Calculated properties

crystal & space group & case & method & remark & result \\
\hline
CdBeS$_2$ & Pna2$_1$ & native Be interstitial ($\mathrm{Be_{i}}$), growth conditions most conducive to defect formation & r²SCAN with HSE06 band edges & - & energy of formation for net charge +2 with the electron chemical potential at the VBM -1.17 eV; energy of formation for net charge +1 with the electron chemical potential at the VBM 1.16 eV; energy of formation for net charge 0 with the electron chemical potential at the VBM 4.05 eV; energy of formation for net charge -1 with the electron chemical potential at the VBM 7.31 eV; energy of formation for net charge -2 with the electron chemical potential at the VBM 10.91 eV \\
cubic Dy$_2$O$_3$ & - & interstitial Co atom ($\mathrm{Co_{i}}$), growth conditions most conducive to defect formation & r²SCAN with HSE06 band edges & - & energy of formation for net charge +4 with the electron chemical potential at the VBM -4.32 eV; energy of formation for net charge +3 with the electron chemical potential at the VBM -4.19 eV; energy of formation for net charge +2 with the electron chemical potential at the VBM -2.96 eV; energy of formation for net charge +1 with the electron chemical potential at the VBM -0.18 eV; energy of formation for net charge 0 with the electron chemical potential at the VBM 4.02 eV; energy of formation for net charge -1 with the electron chemical potential at the VBM 8.58 eV \\
RbLiMoO4 & Cc & interstitial O, in the growth that favours it most & r²SCAN with HSE06 band edges & - & energy of formation for net charge +1 with the electron chemical potential at the VBM 0.99 eV; energy of formation for net charge 0 with the electron chemical potential at the VBM 2.14 eV; energy of formation for net charge -1 with the electron chemical potential at the VBM 5.93 eV; energy of formation for net charge -2 with the electron chemical potential at the VBM 10.69 eV \\
wurtz-stannite Li$_2$CdSnS$_4$ & - & Sn antisite on the Li site (SnLi), growth conditions most conducive to defect formation & r²SCAN with HSE06 band edges & - & energy of formation for net charge +3 with the electron chemical potential at the VBM -2.74 eV; energy of formation for net charge +2 with the electron chemical potential at the VBM -1.75 eV; energy of formation for net charge +1 with the electron chemical potential at the VBM -0.67 eV; energy of formation for net charge 0 with the electron chemical potential at the VBM 2.06 eV; energy of formation for net charge -1 with the electron chemical potential at the VBM 4.57 eV \\
α-KHF$_2$ & I4/mcm & native F interstitial ($\mathrm{F_{i}}$), growth conditions most conducive to defect formation & r²SCAN with HSE06 band edges & - & energy of formation for net charge +1 with the electron chemical potential at the VBM 0.41 eV; energy of formation for net charge 0 with the electron chemical potential at the VBM 1.62 eV; energy of formation for net charge -1 with the electron chemical potential at the VBM 5.08 eV \\
CaCrO4 & I41/amd & interstitial Ca, in the growth that favours it most & r²SCAN with HSE06 band edges & further charges may be stable & energy of formation for net charge +2 with the electron chemical potential at the VBM -3.42 eV; energy of formation for net charge +1 with the electron chemical potential at the VBM -0.96 eV; energy of formation for net charge 0 with the electron chemical potential at the VBM 2.16 eV \\
Ca$_{11}$Al$_{14}$O$_{32}$ & C2 & interstitial H atom ($\mathrm{H_{i}}$), growth conditions most conducive to defect formation & r²SCAN with HSE06 band edges & - & energy of formation for net charge +1 with the electron chemical potential at the VBM -2.72 eV; energy of formation for net charge -1 with the electron chemical potential at the VBM 4.98 eV \\
orthorhombic ZnSiN2 & Pna21 & Si on Zn's site, in the growth that favours it most & r²SCAN with HSE06 band edges & - & energy of formation for net charge +2 with the electron chemical potential at the VBM -3.44 eV; energy of formation for net charge 0 with the electron chemical potential at the VBM 4.88 eV \\